DFT results

Si, Ge–Zn defect pair (Ge_Si–Zn_Si), charge 0, spin 1, about Cs symmetry, nucleus: Si with 1 Zn at 2.33 Å and 3 Si at 2.34 Å, 3.98 Å from the atom with the most spin by HSE (remark: the ground state is unsure) => net spin within the atom's Voronoi cell 0.010 electrons, l = 0 projected spin population in the atom's PAW sphere -0.002 electrons, p-orbital spin population in the atom's PAW sphere 0.002 electrons, integrated d spin density inside the atomic PAW sphere 0.004 electrons